Calculated properties

When RePN4 [R-3m] is calculated with r2SCAN+rVV10, the density is 4.50 g/cc, the decomposition energy (negative if stable) is 234 meV/atom and the E_coh per atom is 5.14 eV atom⁻¹.

We ran r2SCAN+rVV10 on PbN2S2 [P212121] and found that its formation energy per atom is 0.21 eV atom⁻¹.

We ran DFT-r2SCAN on BaSb2O4 [C2/c] and found that its density is 5.69 g/cc, its decomposition energy (negative if stable) is 80 meV/atom and its E_coh per atom is 4.55 eV atom⁻¹.

When Al2PbO4 [I-4] is calculated with DFT-PBE, the magnetic moment per atom is 0.00 μB/atom.

When Ag3NaO4 [C2/m] is calculated with DFT-HSE06, the theoretical Eg^dir is 0.76 eV.

When Ni2Li11N5 [P1] is calculated with DFT-r2SCAN, the maximum local moment m_max is 1.12 μ_B, the saturation magnetization is 0.00 T and the E(lowest non-FM order) − E(FM) is -33 meV per magnetic atom.

We ran a test of r2SCAN+U's magnetic order (no splitting calculated) on LiV2O4 [Cm] and found that its average altermagnetic splitting ⟨ΔE⟩ from HSE06 is 0.000 eV.

We ran DFT-r2SCAN on SrCdOsO5 [C2/c] and found that its density is 7.18 g/cc and its decomposition energy (negative if stable) is 80 meV/atom.